DFT results

Calculations on Ba2SrTi3O9 (Amm2, no. 38) (under uniaxial strain of -1.5% in the [100] direction) with DFT (r2SCAN) yield a ΔE vs. the undeformed cell of 2.171 meV/atom and a uniaxial tensile stress (negative in compression) of -3.621 GPa.
Calculations on Co2NiSi6 (I4/mmm, no. 139) (under biaxial strain of +1.6% in the (110) plane) with PET-OMAD-S (machine-learned potential) yield a ΔE vs. the undeformed cell of 5.063 meV/atom and a mean in-plane stress (negative in compression) of 3.963 GPa.
Calculations on a sheet of SnSSe (+1% biaxial strain in its plane) with PET-OMat-S (machine-learned potential) yield a ΔE vs. the undeformed cell of 1.938 meV/atom and an average in-plane stress (tensile positive) of 0.734 N/m.
With PET-OMAD-S (machine-learned potential), we obtain for Pb7SSe3Te3 (Cm, no. 8) (shear strain of +1.5% between the [100] and [010] directions) (remark: doubtful: the cells may differ in a second way, such as a distortion that only some of them made, so their differences needn't come from the stated change) a ΔE vs. the undeformed cell of -0.843 meV/atom and a shear stress τ of 0.132 GPa.
Calculations on a sheet of TiTaS2Te2 (-1% biaxial strain in its plane) with SevenNet-l3i5 (machine-learned potential) yield a ΔE vs. the undeformed cell of 1.458 meV/atom and an average in-plane stress (tensile positive) of -0.658 N/m.
Calculations on SnPbO3 (Amm2, no. 38) (under biaxial strain of -2.4% in the (001) plane) with CHGNet 0.3.0 (machine-learned potential) yield a ΔE vs. the undeformed cell of 10.23 meV/atom and a mean in-plane stress (negative in compression) of -5.065 GPa.
With DFT-PBE, we obtain for NaLiIr2O4 (P2/m, no. 10) (under biaxial strain of -2.4% in the (010) plane) a ΔE vs. the undeformed cell of 9.533 meV/atom and a mean in-plane stress (negative in compression) of -5.869 GPa.
Calculations on Si2GeO6 (C222) (+2% biaxial strain in the (001) plane, other dimensions held) with DFT-PBE yield a ΔE vs. the undeformed cell of 8.184 meV/atom and a mean in-plane stress (negative in compression) of 4.677 GPa.
With SevenNet-0 (machine-learned potential), we obtain for PtNi3Ge4 (Pmc21) (+4.5% uniaxial strain along [100], other dimensions held) a ΔE vs. the undeformed cell of 13.51 meV/atom and a uniaxial tensile stress (negative in compression) of 6.561 GPa.
Calculations on Sc5In2N7 (C2/m, no. 12) (under biaxial strain of +0.8% in the (010) plane) with SevenNet-0 (machine-learned potential) yield a ΔE vs. the undeformed cell of 1.638 meV/atom and a mean in-plane stress (negative in compression) of 2.745 GPa.
Calculations on In2ScGa2AlN6 (Cm, no. 8) (under uniaxial strain of +1% in the [001] direction) with MACE-MPA-0 (machine-learned potential) yield a ΔE vs. the undeformed cell of 0.653 meV/atom and a uniaxial tensile stress (negative in compression) of 1.586 GPa.
With DFT-PBE, we obtain for rock-salt PbSe (Fm-3m, no. 225) (under uniaxial strain of -2% in the [111] direction) a ΔE vs. the undeformed cell of 1.725 meV/atom and a uniaxial tensile stress (negative in compression) of -0.896 GPa.
With MACE-MPA-0 (machine-learned potential), we obtain for GaAl2InO6 (Cm, no. 8) ((001)-plane biaxial strain: +2%, cell clamped out of plane) a ΔE vs. the undeformed cell of 8.261 meV/atom and a mean in-plane stress (negative in compression) of 5.864 GPa.
With DFT-PBEsol, we obtain for AgLaNCl (R3m) (+3% biaxial strain in the (0001) plane) a ΔE vs. the undeformed cell of 14.27 meV/atom and a mean in-plane stress (negative in compression) of 3.880 GPa.
Calculations on rhombohedral Sb (R-3m, no. 166) ((0001)-plane biaxial strain: +2.4%, cell clamped out of plane) with DFT (r2SCAN) yield a ΔE vs. the undeformed cell of 13.42 meV/atom and a mean in-plane stress (negative in compression) of 2.704 GPa.
Calculations on In2SeS (R3m, no. 160) ((0001)-plane biaxial strain: +1.5%, cell clamped out of plane) with PET-OMAD-S+D3(BJ) (machine-learned potential) yield a ΔE vs. the undeformed cell of 3.798 meV/atom and a mean in-plane stress (negative in compression) of 1.508 GPa.